Simulation summary

We ran LAK on r2SCAN geometries on an O atom (bonded to 1 Ga and 2 Zn; 3.83 Å from the defect) at interstitial H (charge -1; as a hydroxyl; nearest metals Zn at 2.4 Å, Zn at 2.4 Å, Ga at 2.7 Å, In at 3.0 Å and Zn at 3.4 Å) in amorphous InGaZnO4 of low density (5.24 g/cm³) (remark: such values missed their lab check; a learned potential made the glass; metals trap two of the electrons, and in HSE06 such forms are almost never as stable as charge +1; includes a lasting rearrangement of the glass) and found that its ¹⁷O quadrupole coupling constant (C_Q) is 4.56 MHz.